{"formula": "shorted FeCAP made of (001)-oriented Pca21 Hf0.5Zr0.5O2 and (111)-oriented, titanium-terminated TiN electrodes", "case": "8 cation planes thick, ordered alloy, rock-salt TiN strained to fit the film, abrupt single-domain model, polarization counted from cubic fluorite, with 1/2 O added and 1/2 H added for each outermost cation at its top interface, polarized away from the top interface", "xc": "PBEsol with a finer k-mesh on r²SCAN+rVV10 geometries", "remark": "not checked against measurements; the film became distorted at an interface; the reference film became distorted at an interface; includes any change in the interface's reconstruction", "interface hydroxylation energy per OH relative to the stoichiometric interface, from O2 and H2 at 0 K, uncorrected [eV per OH added]": -5.56}
{"formula": "a shorted capacitor of polar (Pca21) Hf0.5Zr0.5O2 (001) between RuAl(110) electrodes", "case": "8 cation planes thick, ordered alloy, CsCl-type RuAl strained to fit the film, abrupt single-domain model, polarization counted from cubic fluorite, with 1/2 O added and 1/2 H added for each outermost cation at its top interface, polarized toward the top interface", "xc": "PBEsol with a finer k-mesh on r²SCAN+rVV10 geometries", "remark": "not checked against measurements; includes any change in the interface's reconstruction", "interface hydroxylation energy per OH relative to the stoichiometric interface, from O2 and H2 at 0 K, uncorrected [eV per OH added]": -4.26}